r²SCAN+rVV10 predicts that the reaction N2H4 → NHNH2* + H* (dissociative adsorption) on bare InP(110) (1.47 nm² cell) has a H-P distance at the transition state (a bond that the reaction forms) of 1.54 Å, a N-In distance at the transition state (a bond that the reaction forms) of 2.28 Å, a H-N distance at the transition state (a bond that the reaction breaks) of 1.65 Å and a lower bound on the transition state's imaginary frequency of 882 cm-1.
RPBE//rev-vdW-DF2 gives the reaction Hhfac* → hfac* + H* on Al/Cu-terminated θ-CuAl2(101) (Hhfac: hexafluoroacetylacetone (enol), hfac: hexafluoroacetylacetonate) (remark: not checked against measurements; the surface itself rearranges) a reaction energy (each species adsorbed separately) of -0.08 eV.
B3LYP-D4/C-PCM gives the first intermediate in the wet etching of silicon nitride by H2F3⁻(aq), modeled as Si-N bond breaking in the Si(NH2)(OH)2-NH2 cluster (3 further explicit waters, etchant at 1 mol/L, associative path; at this point: adduct) a Si-N distance (bond to the leaving group) of 1.712 Å, a Si-F distance (new bond) of 1.742 Å and an angle between the new bond and the bond to the leaving group of 91 degrees.
r2SCAN gives a Ca_Ga-Ga_i pair in beta-Ga2O3 (space group C2/m, #12) (in its lowest form at each charge) (remark: not checked against measurements) a lowest principal value of the elastic dipole (positive if it expands the crystal) (charge +2, Fermi level at the valence band top) of 14.6 eV, a middle principal value of the elastic dipole (positive if it expands the crystal) (charge +2, Fermi level at the valence band top) of 17.3 eV and a highest principal value of the elastic dipole (positive if it expands the crystal) (charge +2, Fermi level at the valence band top) of 32.0 eV.
r2SCAN predicts that MgZnO2 (Pmc21) with F on 3.12% of the O sites (1.3×10²¹ cm⁻³) (ordered alloy, periodic array of neutral dopants, site beside 2 Mg and 2 Zn, at the undoped r2SCAN lattice, site symmetry m, no spin-orbit coupling) (remark: not checked against measurements; another form is close in energy, and other methods may prefer it) has a Fermi level above the conduction band edge (undoped host with as many electrons in rigid bands) of 1.096 eV and a density of states at the Fermi level (undoped host with as many electrons in rigid bands) of 2.3e+21 per eV per cm³.
HSE06 on r²SCAN geometries gives a Zn atom (bonded to 4 O at 1.93 to 2.02 Å) in In-Ga-Zn oxide (amorphous, 5:1:3 metal atomic ratio) (defect-free, quenched sample 5) (remark: such values missed their lab check; a learned potential made the glass; the sign means little, as η is near 1) a quadrupole coupling C_Q of ⁶⁷Zn of -23.3 MHz.
r2SCAN predicts that a Zn atom (neighbours O at 1.98, 2.02 and 2.03 Å; H at 1.69 Å; nearest metal Zn at 2.86 Å; 1.69 Å from the defect) at an O vacancy holding one H (charge -1; as H on metal; the missing O was bonded to 1 Ga and 3 Zn; nearest metals Zn at 1.5 Å, Ga at 1.7 Å, Zn at 2.0 Å, Zn at 2.3 Å and Ga at 3.5 Å) in In-Ga-Zn oxide (amorphous, 1:3:6 metal atomic ratio) (remark: not checked against measurements; a learned potential made the glass; metals trap two of the electrons, and in HSE06 such forms are almost never as stable as charge +1; without the cell's charged background, about 0.2 eV higher per unit of positive charge; with the core hole its sign may differ) has an initial-state Zn 1s binding-energy shift (relative to its element's mean in the defect-free film) of 0.67 eV and an initial-state Zn 1s binding-energy shift (relative to the same atom without the defect) of 0.28 eV.
PBEsol on r²SCAN geometries predicts that vacancy-assisted niobium migration in Hf (space group P63/mmc, #194) (on Hf's site, paired with a vacancy of Hf) (remark: the same calculation in r2SCAN missed its lab check on differences between solutes) has an activation energy of diffusion with equilibrium vacancies of 3.01 eV and an activation energy of diffusion at a fixed vacancy concentration of 0.65 eV.